Relaxed structures from a DFT study of these cases:
- an O vacancy with added H and F near the interface of amorphous SiO2 on amorphous InGaZnO4
- an O vacancy near the interface of amorphous SiO2 on amorphous InGaZnO4

They can include metastable forms and reference structures, such as a clean host or a free molecule. Learned potentials proposed many of the starting structures, and made any amorphous part.

A periodic cell (FGa20HIn20O149Si35Zn20), relaxed in r2SCAN:
246
Lattice="11 0 0 0 11 0 0 0 26.3236" pbc="T T T"
Si 9.312 10.096 0.098
O 4.706 10.293 0.125
O 7.62 9.994 0.175
O 9.777 0.562 0.437
O 6.716 1.905 0.38
Zn 0.466 5.774 0.545
O 1.533 7.48 0.496
Zn 8.829 2.151 0.581
O 4.63 3.756 0.559
Ga 6.267 0.176 0.718
O 2.112 2.533 0.706
O 2.041 10.449 0.797
In 5.394 5.809 0.924
O 9.57 6.01 0.973
O 6.663 7.462 1.136
O 9.999 9.044 1.154
In 8.662 7.553 1.893
Ga 0.869 8.744 1.878
Zn 2.976 3.899 1.952
O 9.035 3.251 2.142
In 1.83 1.038 2.178
O 1.043 4.753 2.193
O 6.029 10.839 2.487
Zn 4.534 9.438 2.561
O 4.255 5.439 2.664
O 2.618 8.485 2.802
Ga 10.65 3.651 2.865
O 5.984 2.894 3.146
O 10.892 7.504 3.099
O 0.671 10.285 3.138
O 3.463 10.959 3.294
O 0.449 2.082 3.398
O 3.125 2.557 3.409
Zn 7.842 2.559 3.451
O 8.139 8.583 3.629
Zn 3.594 7.03 3.695
Ga 5.516 4.55 3.767
Zn 7.401 10.339 3.812
O 6.986 5.681 3.881
Zn 0.759 5.93 3.858
In 5.004 1.243 3.959
O 5.038 8.319 4.149
Ga 2.206 9.87 4.127
O 8.537 0.88 4.201
O 10.268 4.6 4.492
In 10.603 0.594 4.648
Zn 6.715 7.486 4.65
In 9.895 8.184 4.815
O 2.36 6.171 4.942
Ga 2.481 2.213 5.112
O 6.201 10.961 5.289
O 1.705 0.551 5.388
O 4.729 4.623 5.435
In 8.312 5.082 5.428
O 7.256 3.231 5.576
O 2.587 9.019 5.685
O 10.438 9.851 5.825
O 4.201 1.903 5.868
Zn 5.027 9.392 5.887
O 8.357 7.198 5.963
O 0.137 6.988 6.149
O 1.783 3.556 6.239
Zn 10.776 3.633 6.235
Ga 3.09 4.941 6.246
In 7.874 1.287 6.298
O 10.045 1.832 6.312
Ga 1.899 7.499 6.46
Ga 5.613 3.526 6.695
O 6.007 7.93 6.85
In 1.98 10.476 7.241
O 9.402 4.801 7.276
O 3.131 6.408 7.405
F 8.036 10.199 7.385
O 4.215 10.152 7.524
Ga 4.463 0.981 7.577
O 6.095 1.83 7.585
Ga 7.649 8.284 7.56
O 6.505 4.938 7.679
Ga 10.203 6.483 7.671
Zn 10.279 9.513 7.72
O 3.93 3.885 7.86
Zn 5.166 6.557 7.96
O 1.493 8.547 8.143
O 2.729 1.239 8.196
Zn 10.311 1.587 8.318
O 8.43 2.2 8.409
O 9.304 7.965 8.378
Ga 2.338 2.997 8.451
O 0.292 10.935 8.473
Ga 7.927 4.061 8.599
O 0.509 3.122 8.791
O 0.531 5.933 8.836
Ga 6.777 1.504 9.391
In 2.32 6.945 9.44
O 4.363 7.613 9.48
O 6.945 8.792 9.506
In 4.737 9.6 9.636
O 5.049 0.673 9.676
Zn 4.803 4.07 9.758
Ga 10.806 4.507 9.784
O 6.608 3.335 9.929
O 8.978 4.875 9.935
H 6.772 7.872 9.937
Zn 0.994 9.669 10.052
O 3.123 3.013 10.232
O 3.609 5.524 10.591
O 6.501 6.47 10.607
O 7.698 0.648 10.745
O 2.868 10.11 10.724
In 8.436 9.62 10.854
O 10.376 10.331 10.893
In 3.199 1.113 10.995
O 1.434 7.981 11.111
Ga 8.052 5.828 11.305
O 9.816 2.505 11.433
O 0.601 4.916 11.396
Ga 4.857 6.711 11.38
Zn 2.449 4.254 11.559
O 9.126 7.27 11.698
In 7.78 2.6 11.807
Ga 10.64 0.89 11.867
O 1.332 1.596 12.004
O 4.779 8.498 12.053
O 5.766 2.429 12.342
In 0.211 6.88 12.403
O 7.659 4.575 12.593
Zn 10.618 3.805 12.681
In 2.746 8.922 12.752
O 7.617 9.456 12.76
O 3.662 1.054 13.079
O 4.632 5.699 13.115
O 9.971 0.033 13.438
O 2.245 6.837 13.408
O 2.528 4.14 13.49
Zn 8.582 7.916 13.543
Ga 5.8 9.171 13.522
Si 5.168 1.487 13.551
O 5.998 0.089 13.702
Zn 7.969 0.158 13.741
O 10.255 5.475 13.671
O 10.474 8.373 13.756
O 1.421 10.163 13.783
In 6.023 4.186 13.917
Si 3.176 5.6 13.928
In 1.962 2.002 14.017
O 8.259 2.066 14.016
O 10.898 2.644 14.185
Si 10.891 9.876 14.184
O 6.737 7.768 14.406
O 4.127 9.18 14.532
O 5.158 2.504 14.783
Si 9.492 2.52 15
Si 9.79 5.43 15.218
O 6.394 5.307 15.536
O 3.462 5.64 15.517
O 8.706 6.632 15.462
O 9.11 4.003 15.55
Si 7.055 6.731 15.636
O 10.42 10.028 15.743
O 2.157 2.01 15.994
O 0.093 5.647 16.13
Si 4.088 9.665 16.096
O 9.731 1.534 16.252
O 5.408 10.572 16.301
O 2.776 10.5 16.51
O 7.927 10.733 16.491
Si 9.53 10.989 16.684
Si 3.633 5.1 17.04
O 4.427 3.715 17.068
O 6.681 7.411 17.05
O 4.239 8.434 17.12
Si 2.506 0.982 17.154
Si 6.541 0.163 17.262
O 6.347 1.765 17.408
Si 0.616 5.501 17.639
O 2.134 4.948 17.66
Si 4.995 2.506 17.949
Si 5.294 7.484 17.891
O 3.823 1.393 18.028
O 4.508 6.084 17.992
O 1.294 0.911 18.221
O 9.948 10.741 18.215
O 0.576 6.997 18.271
O 10.618 4.539 18.483
O 6.49 10.521 18.749
Si 10.948 0.704 19.06
O 10.099 2.064 19.278
O 5.764 8.06 19.34
O 5.38 3.085 19.421
O 2.606 8.097 19.602
Si 1.151 7.389 19.715
Si 10.362 3.573 19.753
Si 5.88 9.588 19.913
O 4.349 9.947 20.327
O 3.14 4.052 20.398
O 0.311 0.052 20.483
O 0.168 8.418 20.483
O 1.319 6.036 20.573
O 0.677 3.512 20.68
Si 4.715 3.854 20.659
O 9.121 4.11 20.67
O 5.307 5.35 20.88
Si 3.338 8.811 20.866
Si 1.789 4.585 21.078
Si 0.622 9.729 21.337
O 6.726 9.755 21.27
O 4.053 7.639 21.744
O 2.191 9.565 21.719
O 4.929 3 22.015
Si 5.034 6.398 22.081
Si 8.815 3.966 22.252
O 6.485 6.981 22.438
O 7.514 3.053 22.504
O 1.949 4.713 22.672
O 10.835 9.822 22.723
O 8.909 8.049 22.834
Si 6.752 10.369 22.787
O 6.072 0.836 22.851
Si 6.091 2.434 22.98
O 10.144 3.404 22.977
O 8.55 5.414 22.989
O 8.334 10.615 23.094
Si 7.872 6.884 23.217
O 4.396 5.555 23.339
Si 9.436 9.484 23.406
Si 2.935 5.059 23.888
O 6.079 9.395 23.866
O 5.757 2.888 24.501
Si 10.564 3.42 24.547
O 2.368 6.35 24.704
O 0.736 2.332 24.777
O 2.965 3.696 24.78
O 7.608 6.923 24.826
O 9.689 9.433 24.991
O 2.992 0.927 25.133
O 10.909 4.908 25.14
O 2.818 9.093 25.075
O 9.129 3.152 25.3
Si 2.233 2.371 25.415
In 8.706 5.247 25.628
In 6.205 8.441 25.641
Si 2.743 7.577 25.7
Si 3.12 10.478 25.906
Si 5.931 3.221 26.074
O 4.298 7.293 26.186
O 6.863 4.557 26.288

A periodic cell (FGa20HIn20O149Si35Zn20), relaxed in r2SCAN:
246
Lattice="11 0 0 0 11 0 0 0 26.3236" pbc="T T T"
Si 9.329 10.044 0.119
O 4.761 10.275 0.095
O 7.637 9.951 0.17
O 9.796 0.513 0.44
O 6.752 1.867 0.377
O 1.549 7.454 0.498
Zn 8.868 2.112 0.568
O 4.662 3.708 0.556
Zn 0.464 5.749 0.589
Ga 6.306 0.141 0.741
O 2.159 2.496 0.72
O 2.106 10.426 0.809
In 5.409 5.773 0.9
O 9.558 5.987 0.982
O 6.634 7.458 1.154
O 9.991 9.002 1.202
In 8.624 7.514 1.907
Ga 0.92 8.672 1.905
Zn 3.022 3.85 1.969
In 1.917 0.99 2.199
O 9.078 3.185 2.151
O 1.083 4.693 2.196
O 6.112 10.772 2.511
Zn 4.651 9.354 2.63
O 4.323 5.371 2.658
O 2.72 8.423 2.802
Ga 10.711 3.561 2.855
O 6.04 2.814 3.138
O 10.982 7.415 3.076
O 0.752 10.198 3.158
O 3.555 10.903 3.306
O 0.482 1.979 3.375
Zn 7.894 2.413 3.425
O 3.174 2.504 3.437
Zn 3.708 6.97 3.693
O 8.162 8.456 3.725
Ga 5.577 4.476 3.762
O 7.029 5.626 3.924
Zn 0.838 5.848 3.897
Zn 7.446 10.232 3.874
In 5.08 1.179 4.011
Ga 2.303 9.803 4.123
O 8.601 0.773 4.229
O 5.146 8.233 4.217
O 10.36 4.474 4.492
In 10.674 0.502 4.663
In 9.979 8.09 4.779
O 2.482 6.106 4.923
Zn 6.805 7.374 4.852
Ga 2.569 2.168 5.157
O 6.255 10.878 5.334
O 1.778 0.506 5.406
O 4.784 4.529 5.426
In 8.388 4.888 5.361
O 7.283 3.097 5.561
O 2.755 8.991 5.683
O 10.55 9.733 5.815
O 4.275 1.848 5.923
Zn 5.037 9.331 5.933
O 0.284 6.889 6.035
O 8.683 6.903 6.026
Zn 10.874 3.499 6.236
In 7.946 1.218 6.338
O 10.122 1.712 6.347
O 1.864 3.52 6.259
Ga 3.18 4.909 6.274
Ga 2.006 7.459 6.398
Ga 5.652 3.448 6.709
O 6.197 7.874 6.867
O 9.463 4.571 7.246
F 8.259 10.192 7.345
In 2.086 10.46 7.26
O 3.201 6.396 7.411
Ga 10.102 6.352 7.366
O 6.162 1.762 7.628
O 6.574 4.858 7.636
O 4.277 10.122 7.601
Ga 4.513 0.954 7.686
Zn 10.509 9.377 7.695
O 4.002 3.887 7.895
Ga 7.473 8.573 7.949
O 1.461 8.518 8.001
Zn 5.273 6.529 8.076
O 2.76 1.252 8.241
Zn 10.389 1.549 8.371
O 9.26 7.888 8.445
O 8.486 2.096 8.454
Ga 2.407 3.024 8.504
O 0.376 10.887 8.512
Ga 7.958 3.964 8.578
O 0.376 6.034 8.734
O 0.564 3.145 8.836
In 2.228 7 9.374
H 9.355 7.676 9.403
Ga 6.792 1.481 9.456
O 4.324 7.664 9.473
O 6.918 9.175 9.576
O 5.027 0.716 9.734
Ga 10.759 4.582 9.7
Zn 4.895 4.203 9.844
In 4.781 9.62 9.799
O 6.658 3.296 9.941
O 8.92 4.93 9.867
Zn 0.959 9.838 10.172
O 3.193 3.089 10.278
O 6.178 5.994 10.47
O 3.379 5.64 10.59
O 2.85 10.169 10.813
O 7.618 0.753 10.933
O 10.286 10.482 10.895
In 3.192 1.186 11.031
O 1.323 8.07 11.04
In 8.34 9.776 11
Ga 7.865 5.82 11.189
O 0.499 5.009 11.345
Ga 4.726 6.757 11.307
O 9.745 2.611 11.447
Zn 2.335 4.296 11.532
O 8.93 7.312 11.545
Ga 10.574 1.019 11.904
In 7.712 2.688 11.873
O 1.289 1.684 11.996
O 4.774 8.54 12.026
In 0.133 6.947 12.338
O 5.671 2.544 12.38
O 7.613 4.678 12.622
Zn 10.518 3.925 12.665
In 2.7 8.973 12.752
O 7.58 9.514 12.904
O 3.587 1.129 13.123
O 4.531 5.759 13.087
O 2.16 6.92 13.39
O 9.902 0.121 13.45
O 2.412 4.225 13.476
Zn 8.478 7.861 13.495
Ga 5.754 9.217 13.539
Si 5.093 1.569 13.581
O 10.347 8.438 13.643
O 5.92 0.167 13.693
O 10.193 5.585 13.67
O 1.335 10.175 13.751
Zn 7.889 0.236 13.865
In 5.921 4.271 13.906
Si 3.086 5.673 13.906
In 1.898 2.118 14.021
O 8.194 2.146 14.061
Si 10.8 9.916 14.137
O 10.834 2.733 14.155
O 6.619 7.715 14.346
O 4.079 9.223 14.521
O 5.086 2.576 14.818
Si 9.455 2.593 15.01
Si 9.741 5.512 15.223
O 3.397 5.69 15.496
O 8.632 6.695 15.454
O 9.095 4.074 15.575
O 6.351 5.311 15.567
Si 6.976 6.754 15.621
O 10.349 10.031 15.708
O 2.071 2.092 16.005
O 0.037 5.746 16.143
Si 4.035 9.722 16.084
O 9.729 1.572 16.232
O 5.38 10.592 16.29
O 7.891 10.8 16.45
O 2.733 10.584 16.46
Si 9.502 0.027 16.656
Si 3.578 5.147 17.019
O 6.591 7.484 17.006
Si 2.457 1.049 17.141
O 4.386 3.773 17.07
O 4.151 8.502 17.124
Si 6.507 0.204 17.248
O 6.308 1.803 17.381
O 2.082 4.971 17.638
Si 0.572 5.543 17.643
Si 4.963 2.554 17.929
Si 5.22 7.546 17.872
O 3.785 1.445 18.003
O 4.438 6.145 17.969
O 1.265 0.933 18.228
O 9.914 10.771 18.187
O 0.567 7.024 18.305
O 10.578 4.569 18.479
O 6.474 10.559 18.734
Si 10.913 0.719 19.055
O 10.069 2.083 19.279
O 5.723 8.104 19.316
O 5.377 3.111 19.401
O 2.61 8.127 19.625
Si 10.342 3.594 19.748
Si 1.166 7.398 19.744
Si 5.874 9.622 19.906
O 3.135 4.007 20.407
O 4.353 9.988 20.351
O 0.264 0.044 20.471
O 0.175 8.407 20.526
O 1.363 6.037 20.582
O 0.667 3.524 20.658
Si 4.717 3.861 20.653
O 9.122 4.133 20.691
O 5.261 5.378 20.855
Si 3.341 8.849 20.887
Si 1.793 4.571 21.079
Si 0.611 9.742 21.349
O 6.747 9.76 21.251
O 2.186 9.61 21.724
O 4.065 7.679 21.764
O 4.978 3.013 22.004
Si 5.024 6.412 22.076
Si 8.838 3.957 22.275
O 6.496 6.952 22.424
O 7.555 3.018 22.517
O 1.948 4.681 22.676
O 10.829 9.83 22.737
O 6.08 0.82 22.837
O 8.916 8.024 22.849
Si 6.755 10.349 22.782
Si 6.119 2.417 22.975
O 10.179 3.407 22.985
O 8.551 5.392 23.037
O 8.33 10.583 23.13
Si 7.866 6.87 23.233
O 4.388 5.556 23.326
Si 9.442 9.458 23.431
O 6.069 9.36 23.838
Si 2.935 5.046 23.887
O 5.784 2.862 24.498
Si 10.595 3.407 24.559
O 2.362 6.343 24.688
O 0.767 2.321 24.793
O 2.984 3.69 24.789
O 7.589 6.912 24.839
O 9.715 9.38 25.012
O 3.025 0.91 25.131
O 2.845 9.075 25.078
O 10.929 4.893 25.163
O 9.156 3.129 25.299
Si 2.268 2.354 25.426
In 8.724 5.231 25.617
In 6.187 8.439 25.639
Si 2.753 7.556 25.692
Si 3.165 10.461 25.905
Si 5.965 3.182 26.073
O 4.307 7.252 26.166
O 6.891 4.525 26.288

A periodic cell (FGa20HIn20O149Si35Zn20, charge +2), relaxed in r2SCAN:
246
Lattice="11 0 0 0 11 0 0 0 26.3236" pbc="T T T"
O 6.889 4.527 0.014
Si 9.335 10.069 0.116
O 4.735 10.263 0.13
O 7.64 9.945 0.193
O 6.734 1.872 0.411
O 9.786 0.53 0.495
Zn 8.861 2.13 0.537
O 1.555 7.452 0.513
O 4.651 3.724 0.58
Zn 0.443 5.771 0.572
Ga 6.296 0.134 0.734
O 2.146 2.482 0.731
O 2.076 10.387 0.829
In 5.398 5.785 0.896
O 9.533 6.019 0.979
O 6.585 7.496 1.169
O 10.013 9.018 1.188
In 8.589 7.573 1.836
Zn 3.03 3.848 1.944
Ga 0.94 8.712 1.866
O 9.108 3.202 2.134
In 1.91 0.984 2.197
O 1.091 4.704 2.182
O 6.096 10.782 2.516
Zn 4.656 9.357 2.638
O 4.326 5.394 2.674
Ga 10.737 3.565 2.844
O 2.778 8.433 2.807
O 0.041 7.453 3.076
O 6.048 2.817 3.17
O 0.757 10.205 3.174
Zn 7.897 2.413 3.344
O 3.544 10.916 3.326
O 0.508 1.996 3.397
O 3.183 2.523 3.438
Zn 3.726 6.981 3.731
O 8.181 8.507 3.662
Ga 5.572 4.486 3.762
Zn 0.865 5.87 3.847
Zn 7.461 10.268 3.849
O 7.027 5.62 3.886
In 5.064 1.19 4.008
Ga 2.307 9.79 4.119
O 8.598 0.821 4.216
O 5.175 8.243 4.276
O 10.393 4.49 4.482
In 10.673 0.531 4.671
In 9.991 8.119 4.736
Zn 6.864 7.387 4.83
O 2.457 6.128 4.944
Ga 2.549 2.181 5.142
In 8.429 4.898 5.286
O 6.277 10.919 5.325
O 1.756 0.529 5.429
O 4.777 4.556 5.427
O 7.281 3.161 5.604
O 2.689 8.999 5.698
O 10.412 9.786 5.809
O 4.255 1.856 5.913
O 8.635 6.905 5.869
Zn 5.113 9.345 5.96
O 0.234 6.961 6.08
In 7.934 1.26 6.31
O 10.105 1.779 6.325
O 1.863 3.533 6.267
Zn 10.872 3.568 6.268
Ga 3.174 4.931 6.278
Ga 1.969 7.467 6.426
Ga 5.652 3.495 6.713
O 6.247 7.933 6.945
O 9.433 4.662 7.234
In 2.082 10.468 7.258
O 3.193 6.416 7.417
Ga 10.028 6.472 7.419
F 8.14 10.351 7.438
O 6.146 1.807 7.616
O 4.287 10.138 7.574
Ga 4.513 0.971 7.653
O 6.527 4.9 7.686
Zn 10.461 9.382 7.694
O 3.986 3.897 7.883
Ga 7.568 8.603 7.992
Zn 5.311 6.579 8.099
O 1.479 8.554 8.056
O 2.768 1.246 8.255
Zn 10.376 1.559 8.331
O 9.27 7.967 8.348
O 8.48 2.131 8.425
Ga 2.399 3.022 8.472
Ga 7.962 3.99 8.533
O 0.358 10.902 8.474
O 0.389 6.047 8.725
O 0.558 3.161 8.799
Ga 6.799 1.505 9.429
In 2.235 6.999 9.375
O 4.326 7.675 9.482
O 6.933 9.156 9.622
O 5.048 0.711 9.712
Ga 10.78 4.601 9.681
Zn 4.892 4.198 9.809
In 4.808 9.624 9.763
O 6.664 3.316 9.932
O 8.934 4.9 9.851
Zn 0.96 9.799 10.12
O 3.188 3.09 10.25
H 9.318 7.347 10.298
O 6.183 6.025 10.448
O 3.396 5.636 10.581
O 2.862 10.159 10.768
O 7.634 0.759 10.894
O 10.297 10.465 10.867
In 3.192 1.178 10.977
In 8.347 9.798 11.01
Ga 7.845 5.753 11.139
O 1.353 8.063 11.063
O 9.033 7.285 11.235
O 0.515 5.006 11.34
Ga 4.731 6.757 11.313
O 9.759 2.612 11.414
Zn 2.358 4.284 11.526
Ga 10.588 1.018 11.86
In 7.731 2.674 11.857
O 1.302 1.672 11.961
O 4.795 8.531 12.034
O 5.696 2.541 12.361
In 0.257 6.913 12.407
Zn 10.511 3.931 12.645
O 7.64 4.686 12.603
In 2.736 9.009 12.737
O 7.619 9.434 12.915
O 3.606 1.104 13.064
O 4.567 5.752 13.082
O 9.897 0.124 13.402
O 2.213 6.926 13.403
Si 5.107 1.542 13.542
O 2.437 4.225 13.461
O 5.95 0.14 13.623
O 10.157 5.618 13.648
O 10.363 8.453 13.57
Ga 5.754 9.199 13.561
O 1.344 10.192 13.723
Zn 7.891 0.23 13.893
In 5.934 4.232 13.9
Si 3.126 5.66 13.916
Zn 8.536 8.066 13.948
In 1.92 2.102 13.993
O 8.206 2.146 14.023
O 10.848 2.742 14.12
Si 10.812 9.939 14.095
O 6.621 7.795 14.519
O 4.069 9.233 14.506
O 5.093 2.533 14.79
Si 9.47 2.586 14.977
Si 9.749 5.497 15.221
O 9.093 4.063 15.541
O 6.365 5.276 15.545
O 3.426 5.67 15.499
O 8.634 6.686 15.499
O 10.288 9.995 15.646
Si 6.958 6.716 15.71
O 2.092 2.046 15.964
O 0.048 5.731 16.122
Si 4.043 9.708 16.086
O 9.748 1.549 16.177
O 5.376 10.607 16.247
O 7.877 10.805 16.406
O 2.73 10.542 16.482
Si 9.491 0.018 16.63
Si 3.568 5.116 17.032
Si 2.458 1.026 17.133
O 4.403 3.758 17.061
O 6.619 7.353 17.137
O 4.219 8.473 17.094
Si 6.493 0.195 17.238
O 6.306 1.791 17.395
O 2.063 4.909 17.609
Si 0.57 5.522 17.638
Si 4.959 2.542 17.945
Si 5.207 7.504 17.933
O 3.781 1.431 17.994
O 4.382 6.127 18.005
O 9.912 10.765 18.149
O 1.246 0.944 18.195
O 0.595 7.007 18.283
O 10.551 4.569 18.463
O 6.46 10.509 18.702
Si 10.899 0.723 19.033
O 10.048 2.083 19.251
O 5.36 3.105 19.415
O 5.684 8.09 19.368
O 2.611 8.127 19.62
Si 10.317 3.592 19.738
Si 1.169 7.391 19.734
Si 5.853 9.624 19.916
O 0.247 0.04 20.441
O 3.116 3.993 20.411
O 4.334 10.004 20.352
O 0.166 8.402 20.498
O 0.643 3.523 20.644
O 1.359 6.032 20.577
Si 4.697 3.865 20.664
O 9.101 4.133 20.688
O 5.232 5.387 20.858
Si 3.325 8.858 20.888
Si 1.773 4.562 21.078
Si 0.591 9.74 21.324
O 6.73 9.788 21.254
O 2.161 9.615 21.715
O 4.042 7.693 21.779
O 4.962 3.034 22.026
Si 4.996 6.421 22.08
Si 8.823 3.968 22.273
O 6.468 6.957 22.442
O 7.543 3.031 22.532
O 1.923 4.665 22.68
O 10.799 9.838 22.707
Si 6.733 10.372 22.787
O 6.056 0.839 22.86
O 8.888 8.039 22.873
Si 6.106 2.436 22.988
O 10.171 3.425 22.981
O 8.537 5.402 23.052
O 8.306 10.602 23.144
Si 7.843 6.878 23.239
O 4.362 5.561 23.333
Si 9.424 9.48 23.424
O 6.039 9.386 23.846
Si 2.916 5.031 23.884
O 5.781 2.88 24.522
Si 10.576 3.413 24.552
O 2.335 6.315 24.709
O 0.737 2.32 24.813
O 2.968 3.675 24.798
O 7.561 6.916 24.854
O 9.723 9.428 25.007
O 2.831 9.062 25.083
O 2.992 0.891 25.159
O 10.903 4.894 25.179
O 9.126 3.139 25.28
Si 2.243 2.344 25.429
In 8.707 5.239 25.604
In 6.16 8.441 25.619
Si 2.743 7.539 25.687
Si 3.142 10.44 25.916
Si 5.956 3.191 26.093
O 4.3 7.243 26.154

A periodic cell (FGa20HIn20O149Si35Zn20, charge +2), relaxed in r2SCAN:
246
Lattice="11 0 0 0 11 0 0 0 26.3236" pbc="T T T"
Si 9.335 10.08 0.122
O 4.735 10.267 0.113
O 7.641 9.958 0.21
O 6.74 1.88 0.422
O 9.8 0.534 0.52
Zn 8.872 2.132 0.513
O 1.549 7.455 0.508
O 4.656 3.724 0.581
Zn 0.437 5.773 0.571
Ga 6.285 0.142 0.731
O 2.133 2.494 0.724
O 2.076 10.395 0.819
In 5.391 5.787 0.893
O 9.527 6.018 0.971
O 6.582 7.493 1.153
O 10.012 9.014 1.176
In 8.581 7.577 1.816
Zn 3.006 3.857 1.94
Ga 0.916 8.708 1.864
O 9.105 3.22 2.107
In 1.865 0.985 2.177
O 1.067 4.712 2.196
O 6.044 10.799 2.511
Zn 4.599 9.377 2.635
O 4.287 5.405 2.664
O 2.727 8.443 2.817
Ga 10.716 3.576 2.858
O 0.003 7.452 3.071
O 6.014 2.83 3.177
O 0.71 10.216 3.155
Zn 7.858 2.427 3.265
O 3.492 10.925 3.333
O 0.493 2.009 3.415
O 3.15 2.53 3.428
O 8.148 8.54 3.621
Zn 3.677 6.988 3.727
Ga 5.529 4.498 3.759
Zn 7.428 10.295 3.827
O 6.982 5.627 3.858
Zn 0.814 5.876 3.862
In 5.016 1.204 3.997
Ga 2.244 9.81 4.128
O 8.544 0.865 4.183
O 5.131 8.258 4.263
O 10.357 4.478 4.508
In 10.604 0.556 4.663
In 9.945 8.136 4.717
Zn 6.836 7.413 4.779
O 2.41 6.128 4.949
Ga 2.479 2.156 5.112
In 8.393 4.923 5.266
O 6.252 10.945 5.319
O 1.678 0.511 5.424
O 4.724 4.558 5.423
O 7.225 3.215 5.639
O 2.64 8.999 5.697
O 8.581 6.925 5.809
O 10.328 9.813 5.779
O 4.177 1.815 5.889
Zn 5.085 9.373 5.944
O 0.192 6.991 6.072
In 7.849 1.29 6.294
O 1.784 3.506 6.255
Zn 10.773 3.559 6.343
Ga 3.104 4.91 6.253
O 9.996 1.768 6.352
Ga 1.926 7.474 6.444
Ga 5.62 3.538 6.721
O 6.216 7.975 6.912
O 9.345 4.733 7.262
In 2.024 10.447 7.26
O 3.18 6.408 7.403
Ga 10.008 6.516 7.433
F 8.076 10.411 7.484
Ga 4.462 0.966 7.633
O 6.072 1.853 7.619
O 4.267 10.126 7.583
O 6.426 4.975 7.717
Zn 10.334 9.473 7.667
O 3.872 3.839 7.823
Zn 5.206 6.622 7.957
Ga 7.518 8.618 8
O 1.487 8.547 8.09
O 2.703 1.207 8.216
O 9.23 8.013 8.274
Zn 10.232 1.54 8.384
Ga 2.242 2.96 8.359
O 8.383 2.245 8.479
O 0.284 10.912 8.475
Ga 7.897 4.102 8.574
O 0.419 3.164 8.695
O 0.42 6.026 8.67
In 2.255 6.965 9.388
Ga 6.724 1.597 9.455
O 4.383 7.616 9.508
O 6.9 9.13 9.645
O 4.988 0.745 9.708
Zn 4.626 3.996 9.684
Ga 10.76 4.622 9.657
In 4.786 9.62 9.773
O 6.496 3.452 9.934
O 8.93 4.934 9.918
Zn 0.922 9.725 10.096
O 2.964 3.03 10.174
H 6.301 5.131 10.518
O 3.512 5.536 10.539
O 6.408 6.096 10.691
O 2.843 10.122 10.745
O 7.61 0.769 10.835
O 10.298 10.422 10.9
In 3.119 1.143 10.969
In 8.342 9.77 11.013
O 1.388 8.016 11.055
O 0.526 4.998 11.299
O 9.782 2.545 11.449
Ga 8.167 5.83 11.399
Ga 4.737 6.74 11.352
Zn 2.347 4.276 11.525
O 9.066 7.351 11.733
Ga 10.594 0.946 11.936
In 7.778 2.589 11.947
O 1.289 1.642 12.002
O 4.796 8.524 12.022
O 5.73 2.527 12.367
In 0.2 6.942 12.398
Zn 10.625 3.857 12.644
O 7.686 4.59 12.648
In 2.735 8.986 12.762
O 7.626 9.515 12.932
O 3.618 1.101 13.029
O 4.578 5.721 13.063
O 2.445 4.195 13.447
O 2.233 6.896 13.366
O 9.921 0.067 13.476
Si 5.112 1.534 13.534
Ga 5.783 9.2 13.55
Zn 8.578 7.942 13.633
O 5.947 0.144 13.665
O 10.268 5.522 13.651
O 1.395 10.23 13.749
O 10.482 8.417 13.755
In 5.958 4.216 13.931
Si 3.131 5.634 13.901
In 1.942 2.04 14.027
Zn 7.903 0.173 14.054
O 8.228 2.098 14.09
O 10.873 2.682 14.15
Si 10.877 9.924 14.192
O 6.639 7.721 14.369
O 4.097 9.216 14.507
O 5.056 2.533 14.777
Si 9.499 2.576 15.021
Si 9.792 5.488 15.204
O 8.668 6.676 15.392
O 3.45 5.642 15.479
O 9.129 4.062 15.555
O 6.391 5.287 15.553
Si 7.008 6.733 15.62
O 10.432 10.063 15.759
O 2.101 2.043 16.001
O 0.07 5.746 16.131
Si 4.07 9.695 16.086
O 9.767 1.584 16.261
O 5.421 10.569 16.257
O 7.926 10.814 16.383
O 2.766 10.544 16.475
Si 9.542 0.041 16.686
Si 3.608 5.117 17.021
O 6.655 7.432 17.023
O 4.406 3.736 17.064
O 4.219 8.462 17.099
Si 6.534 0.186 17.231
Si 2.472 1.009 17.156
O 6.317 1.78 17.381
O 2.106 4.963 17.622
Si 0.598 5.546 17.64
Si 4.972 2.527 17.948
Si 5.271 7.509 17.877
O 3.796 1.415 18.019
O 4.479 6.112 17.96
O 1.256 0.897 18.213
O 9.884 10.784 18.225
O 0.597 7.027 18.294
O 10.592 4.579 18.467
O 6.529 10.512 18.699
Si 10.913 0.729 19.074
O 10.081 2.101 19.275
O 5.761 8.079 19.318
O 5.382 3.095 19.416
O 2.635 8.129 19.609
Si 10.347 3.614 19.744
Si 1.188 7.408 19.736
Si 5.909 9.605 19.891
O 4.386 9.983 20.314
O 3.142 4.017 20.401
O 0.27 0.068 20.492
O 0.2 8.428 20.508
O 1.379 6.053 20.586
O 0.669 3.541 20.655
Si 4.72 3.864 20.66
O 9.124 4.16 20.684
O 5.274 5.378 20.864
Si 3.365 8.858 20.866
Si 1.8 4.582 21.075
O 6.766 9.767 21.243
Si 0.637 9.754 21.345
O 2.216 9.631 21.703
O 4.076 7.69 21.759
O 4.967 3.031 22.026
Si 5.027 6.42 22.076
Si 8.837 3.986 22.266
O 6.495 6.967 22.439
O 7.55 3.058 22.526
O 1.952 4.673 22.677
O 10.861 9.823 22.741
O 6.095 0.842 22.829
Si 6.776 10.376 22.765
O 8.919 8.049 22.874
Si 6.122 2.438 22.978
O 10.183 3.434 22.971
O 8.559 5.415 23.059
O 8.353 10.616 23.104
Si 7.867 6.894 23.239
O 4.386 5.572 23.337
Si 9.459 9.491 23.419
O 6.09 9.403 23.842
Si 2.938 5.041 23.883
O 5.792 2.859 24.519
Si 10.585 3.42 24.541
O 2.346 6.322 24.704
O 0.746 2.327 24.799
O 2.981 3.685 24.8
O 7.579 6.932 24.852
O 9.718 9.454 25.008
O 2.827 9.068 25.076
O 2.997 0.902 25.154
O 10.909 4.897 25.177
O 9.131 3.141 25.262
Si 2.248 2.355 25.422
In 8.709 5.24 25.591
In 6.164 8.446 25.61
Si 2.74 7.547 25.685
Si 3.14 10.448 25.906
Si 5.959 3.193 26.087
O 4.296 7.256 26.16
O 6.886 4.534 26.32
